First-principles data

crystal; system; theory; remark; result
beta-Si3N4; Pt interstitial, charge +1, spin 1/2, about Ci symmetry, nucleus: Si with 4 N at 1.71 to 1.77 Å, 2.82 Å from the atom with the most spin, mean of 2 alike; r²SCAN on HSE06 geometries; -; Voronoi atomic spin population ρ -0.002 electrons
PFO* dissociation to PO* + F* at the (111) surface of rhodium; -; rev-vdW-DF2; not checked against measurements; reaction energy at infinite separation of the adsorbed species 0.38 eV
amorphous InGaZnO_x (In/Ga/Zn molar ratio 3/1/2); "Zn atom (bonded to 5 O; 3.97 Å from the defect) at interstitial H (charge -1; as H on metal; nearest metals In at 1.7 Å, Ga at 1.9 Å, Zn at 2.9 Å, Ga at 3.0 Å and Ga at 3.2 Å)"; DFT-r2SCAN; "not checked against measurements; a learned potential made the glass; usually not the lowest form at this charge; without the cell's charged background, about 0.2 eV higher per unit of positive charge; with the core hole its sign may differ"; "Zn 1s binding energy shift in the initial-state approximation, relative to the Zn mean in the pristine film -0.23 eV; initial-state ΔBE(Zn 1s) vs. the same atom without the defect -0.02 eV"
MoFCl⁻ + O dissociation channel of electron attachment to an isolated MoOFCl molecule; -; r²SCAN-D4//ωB97X-D3(BJ); not checked against measurements; minimum energy thermochemically required for the reaction at 0 K 4.97 eV
NO adlayer on the Mo/Si-terminated (110) surface of tetragonal MoSi2; supercell area of 1.25 nm²; rev-vdW-DF2; "not checked against measurements; at best metastable in rev-vdW-DF2; lies above a mixture of thinner and denser layers in rev-vdW-DF2"; mean adsorption energy per adsorbate at 11.2 per nm² (negative values mean binding) -1.84 eV
InGaZnO4 (amorphous, low density, 5.53 g/cm³); "10 non-hydroxyl O atoms (those within 4 Å of the defect) at interstitial H (charge -1; as a hydroxyl; nearest metals Ga at 2.3 Å, Zn at 2.4 Å, Zn at 2.7 Å, Ga at 2.8 Å and In at 2.9 Å)"; DFT-r2SCAN; "not checked against measurements; a learned potential made the glass; metals trap two of the electrons, and in HSE06 such forms are almost never as stable as charge +1; without the cell's charged background, about 0.2 eV higher per unit of positive charge"; average initial-state O 1s core-level binding energy shift relative to the same atoms in the defect-free structure 0.17 eV
gas-phase reaction NbCl5(C2H4) → NbCl5 + C2H4; -; PBE0-D3(BJ); -; "initial-state Nb-C bond length for the ligand that is lost 2.977 Å; Σ(Wiberg-Mayer bond orders) to the leaving ligand 0.21; QTAIM charge of the leaving ligand in the reactant 0.08 e; electronic dissociation energy to unrelaxed fragments 56 kJ mol⁻¹"
gas-phase reaction Ti(OEt)4 + HF → TiF(OEt)3 + EtOH; -; ωB97M-V//PBE0-D3(BJ); "not checked against measurements; the reactants first form a complex; the barrier from the reactants' complex may be much higher"; "one-step barrier height in enthalpy at 298 K with respect to the free reactants -30.7 kJ mol⁻¹; apparent Gibbs free energy barrier of the single step at 298 K and 1 bar, relative to infinitely separated reactants 18 kJ mol⁻¹; apparent Gibbs free energy barrier of the single step at 500 K and 1 bar, relative to infinitely separated reactants 50 kJ mol⁻¹; apparent Gibbs free energy barrier of the single step at 700 K and 1 bar, relative to infinitely separated reactants 82 kJ mol⁻¹"